crystal  functional  remark  result
In₀.₁₈₇₅Al₀.₃₇₅Ga₀.₄₃₇₅N–GaN heterointerface grown on ZnO(0001)  HSE06 + SOC  this method failed a lab check: barrier for holes  hole barrier from the first layer into the second -0.162 eV
Be deposited on F-terminated diamond (111)  r2SCAN  -  interface energy -4.09 J/m²